Within DFT (PBEsol), the (10-10) surface plane of Ba2YS3 in P-3m1, #164 (14.4-Å-thick slab) is found to have a surface formation energy of 0.78 J/m^2.
Nb2VNi in Ama2, #40 was studied in optB88-vdW (remark: doubtful: it includes the strain energy of another functional's geometry), where its alloy formation enthalpy from the Pm-3n parent compounds V3Ni and Nb3Ni equals 37.24 meV/atom.
Within DFT (PBEsol), Cs2InCl5 in I4mm, #107 is found to have an elastic stiffness constant C44 of 5.09 GPa, a ν (Hill average) of 0.318, a longitudinal acoustic velocity (polycrystalline average) of 2.231 km s⁻¹, a polycrystalline transverse sound velocity of 1.154 km s⁻¹ and a Debye temperature from elastic wave velocities of 117.4 K.
Within vdW-DF2, Ag2PbBr4 in C2/m, #12 is found to have a hole eff. mass (directional harmonic avg.) of 1.745 m_e.
A two-dimensional crystal of MnCoSe2 in P-4m2, #115 (2 monolayers) was studied in r2SCAN+rVV10, where its density of states within about 0.2 eV of the Fermi energy equals 0.621 states/eV per atom, its near-E_F spin polarization equals 26.45 % and its largest atomic spin magnetic moment equals 3.734 μ_B.
Ba2ScBiO2Te3 in Cm, #8 was studied in r2SCAN meta-GGA, where its V/N equals 29.0 A^3/atom.
Cu2HgGeSe2Te2 in Fmm2, #42 was studied in SevenNet-l3i5 (machine-learned potential), where its V/N equals 26.7 A^3/atom.
Within r2SCAN+D3(BJ)-ATM, the (100) surface plane of Ti2Pd2Ag in P4/mbm, #127 (7.4-Å-thick slab) is found to have a workfunction of 4.00 eV.
Within HSE06 hybrid DFT, a neutral tellurium vacancy defect (site 4 of 4) in W2MoSe2Te4 in P3m1, #156 (36-atom supercell, elemental reference states) (remark: doubtful: it includes the strain energy of another functional's geometry) is found to have an E_f of 2.58 eV.
A neutral gallium vacancy defect (next to 2 As and 2 P) in In2Ga2P3As in Amm2, #38 (32-atom supercell, elemental reference states) was studied in r2SCAN meta-GGA, where its E_f equals 4.09 eV.
Within rev-vdW-DF2, Sn2ZrS6 in C2/m is found to have a calculated energy gap of 0.90 eV.
Within r2SCAN meta-GGA, the (100) surface of BaTiNiAs2 in I-4m2 (8.0 Å film) is found to have a net spin moment of 0.16 Bohr magnetons per atom.